Formula  Space group  Case  Functional  Electronic DOS in a window of about ±0.4 eV centered on the Fermi energy [states/eV per atom]
Hf2V3Rh  No. 166  neutral Hf_V, 24-atom cell  r2SCAN+SOC  0.838
Hf4SSe6Te  No. 156  neutral Va_Hf (site 2 of 4), 36-atom cell  optB88-vdW  0.265
zirconium disilicide  No. 15  Pt_Si (next to 4 Si and 4 Zr), 1 in 20  HSE06  0.217
CaYPd6  No. 187  neutral Va_Pd (site 1 of 2), 24-atom cell  r²SCAN  0.556